formula	space group	method	result
AsBiO$_{4}$	No. 88	the study of doping limits (r2SCAN, against HSE06's band edges)	upper limit of the Fermi level under n-type doping, measured down from the CBM 1.00 eV; p-type dopability limit above the valence band edge 1.26 eV
(120) ordered CdSn$_{0.5}$Si$_{0.5}$N$_{2}$ surface	No. 31	r²SCAN	surface energy 1.40 J/m^2